compound & case & method & r(Ge-Cl) at the TS, bond formed [Å] & r(Ge-H) at the TS, bond formed [Å] & interatomic Cl-H distance in the activated complex (bond cleaved by the reaction) [Å] & Ge-Ge distance at the transition state, a bond that the reaction breaks [Å] & ω_imag at the TS, lower bound on its absolute value [cm^-1] \\
\hline
Ge(111) with one F on each top Ge atom & etch step (*Ge)3GeF + HCl(g) → (*Ge)2GeClF + *GeH (HCl breaking the Ge-Ge back bond), surface unit cell of 1.25 nm² & r2SCAN+rVV10 & 2.31 & 1.83 & 1.52 & 3.00 & 581 \\